Simulation summary

We ran LDA (VWN) on Sr2MnPtO6 (P4/mmm, No. 123) and found that its computed band gap is 0.00 eV.